1. ZnO, S migration by the interstitial mechanism, wurtzite, charge 0: RPA+ on r2SCAN's orbitals (remark: this method missed its lab check) migration barrier (in all three dimensions) 0.80 eV
2. hexagonal BN, Fe diffusing interstitially, q=+1, unpaired electrons: 3: RPA+ on r2SCAN's orbitals (remark: this method missed its lab check) migration barrier (within the (0 0 1) plane) 0.34 eV
3. alpha-Zn₃(BO₃)(PO₄), vacancy-mediated Zn self-diffusion, ion charge: 2, path: the easiest: HSE06 on a learned potential's paths migration barrier 0.79 eV
4. β-Si₃N₄, H diffusing interstitially, q=+1: CCSD(T) embedded in RPA+ (remark: this method missed its lab check) migration barrier (along [0 0 1]) 1.27 eV
5. tetragonal SrTiO₃, La diffusing interstitially, q=+3: HSE06 (remark: In r2SCAN a form with the displaced host atom further from the guest, or the host further rearranged, lies up to 0.8 eV below the lowest compact form) migration barrier (in all three dimensions) 1.69 eV
6. monoclinic ZrO₂, Be diffusing interstitially, q=+2: r²SCAN migration barrier (along [0 0 1]) 0.57 eV, upper bound on the migration barrier (within the (1 0 0) plane) 0.75 eV, upper bound on the migration barrier (in all three dimensions) 2.86 eV
7. rhombohedral CaAl₂O(BO₃)₂ in R3̄c, No. 167, Ca diffusing interstitially, ion charge: 2, path: the easiest: HSE06 on a learned potential's paths migration barrier 1.10 eV
8. SiC, Co migration by the interstitial mechanism, 3C, charge +1, unpaired electrons: 2: r²SCAN (remark: this method missed its lab check) migration barrier (in all three dimensions) 2.24 eV
9. zinc-blende GaSb, Li diffusing interstitially, q=+1: HSE06 migration barrier (in all three dimensions) 0.40 eV
10. corundum Al₂O₃, In diffusing interstitially, q=+1: RPA+ on HSE06's orbitals (remark: this method missed its lab check) migration barrier (along [0 0 1]) 1.65 eV
11. diamond-cubic Ge, Mo diffusing interstitially, q=+1, unpaired electrons: 1: r²SCAN (remark: The search reached its limit of time before it had tried every likely hop, so a lower path is likelier than usual; The program warned of excitonic_instability at the lowest form or on the highest hop, so an electronic state may not be the lowest; If the spin changes on the way, to 3 unpaired electrons, the barrier in r2SCAN could be as low as 0.68 eV; If the spin changes on the way, to 5 unpaired electrons, the barrier in r2SCAN in the smaller cell could be as low as 0.83 eV) migration barrier (in all three dimensions) 1.00 eV
12. rock-salt CaS, vacancy-mediated Ca self-diffusion, q=-2: RPA+ on HSE06's orbitals (remark: not checked against measurements) migration barrier (one hop, over the shortest distance, 4.03 Å) 1.96 eV
13. hexagonal molybdenum nitride MoN in P6₃/mmc, No. 194, vacancy-mediated N self-diffusion, path: the easiest: r2SCAN on a learned potential's paths migration barrier 2.13 eV
14. wurtzite BeO, Fe diffusing interstitially, q=0, unpaired electrons: 2: HSE06 migration barrier (within the (0 0 1) plane) 0.65 eV
15. HfO2, Sr migration by the vacancy mechanism, polar orthorhombic, on Hf's site, paired with a vacancy of Hf, charge -6: HSE06 (remark: this method missed its lab check) migration barrier (along [0 0 1]) 2.85 eV
16. bixbyite Y₂O₃, Sn diffusing interstitially, q=0: r²SCAN (remark: The lowest form's or the saddle's largest moves, in the smaller cell and then in HSE06, add up to over 0.8 Å, so HSE06's value is less sure) migration barrier (in all three dimensions) 1.54 eV
17. Sr5Sn2As6 in Pbam, Sr migration by the interstitial mechanism, charge: 2, path: the easiest: HSE06 on a learned potential's paths migration barrier 0.83 eV
18. zinc-blende ZnS, O diffusing interstitially, q=-2: r²SCAN migration barrier (in all three dimensions) 1.76 eV
19. garnet Y₃Al₅O₁₂, Au diffusing interstitially, q=-1: r²SCAN (remark: r2SCAN's barrier changed by +0.37 eV from the smaller supercell to the larger, so it may not be converged in the cell's size; In r2SCAN a form with the displaced host atom further from the guest, or the host further rearranged, lies up to 0.9 eV below the lowest compact form) migration barrier (in all three dimensions) 1.16 eV
20. rock-salt MgO, S diffusing interstitially, q=+2: RPA+ on r2SCAN's orbitals (remark: this method missed its lab check) migration barrier (within the (1 1 1) plane) 0.57 eV
21. rock-salt KH, vacancy-mediated K self-diffusion, q=-1: RPA+ on HSE06's orbitals migration barrier (one hop, over the shortest distance, 4.00 Å) 0.50 eV
22. β-Ga₂O₃, Ar diffusing interstitially, q=0: HSE06 (remark: this method missed its lab check) migration barrier (along [0 1 0]) 0.31 eV
23. Si, N migration by the interstitial mechanism, diamond-cubic, charge -1: RPA+ on HSE06's orbitals (remark: HSE06's gap at that k-point is only 0.20 eV in one structure, and the RPA is unsure at small gaps; HSE06's own value at that k-point differs by 0.67 eV from that with the cell's usual sampling, so the defect's levels disperse or its state differs; The program warned of excitonic_instability) migration barrier (in all three dimensions) 0.41 eV
24. orthorhombic silver cobalt protactinium oxide AgCoPaO₄ in Imma, No. 74, Ag diffusing interstitially, ion charge: 1, path: the easiest: r2SCAN+U on a learned potential's paths migration barrier 0.09 eV
25. ordered zinc-blende In₀.₅Ga₀.₅As, Ar diffusing interstitially, q=0: HSE06 (remark: In r2SCAN, at the highest saddle, a mostly filled level lies 0.19 eV above the host's conduction edge, so with that method's gap the defect may not hold this charge there) migration barrier (within the (0 0 1) plane) 0.87 eV
26. calcium ferrite-type CaAl₂O₄, Ca diffusing interstitially, ion charge: 2, path: the easiest: r2SCAN on a learned potential's paths migration barrier 2.73 eV
27. fluorite-type CaF₂, Be diffusing interstitially, q=+2: HSE06 migration barrier (in all three dimensions) 0.95 eV
28. bulk 2H-WSe₂, Ru diffusing interstitially, q=0, unpaired electrons: 2: HSE06 migration barrier (within the (0 0 1) plane) 0.83 eV
29. ZnTe in F-43m, Mo migration by the interstitial mechanism, zinc-blende, charge 0: r²SCAN (remark: The search reached its limit of time before it had tried every likely hop, so a lower path is likelier than usual; At the highest saddle the closed shell isn't the lowest electronic state; If the spin changes on the way, to 4 unpaired electrons, the barrier in r2SCAN could be as low as 0.58 eV; If the spin changes on the way, to 4 unpaired electrons, the barrier in HSE06 could be as low as 0.59 eV; If the spin changes on the way, to 2 unpaired electrons, the barrier in r2SCAN in the smaller cell could be as low as 1.16 eV) migration barrier (in all three dimensions) 1.97 eV
30. Ba3In2O6 in I4/mmm, O migration by the interstitial mechanism, charge: -2, path: the easiest: HSE06 on a learned potential's paths migration barrier 0.87 eV
31. zinc-blende GaAs, Na diffusing interstitially, q=+1: RPA+ on HSE06's orbitals migration barrier (in all three dimensions) 1.01 eV
32. monoclinic thallium mercury chloride TlHg₅Cl₁₁ in C2/m, No. 12, vacancy-mediated Cl self-diffusion, ion charge: -1, path: the easiest: r2SCAN+rVV10 on a learned potential's paths migration barrier 0.77 eV